Computed values

[DFT (PBEsol)] Nb7WCo16 in P-43m (remark: doubtful: the cell and its end members may not have kept one structure): formation energy referenced to the Fd-3m phases of NbCo2 and WCo2 = 3.648 meV per atom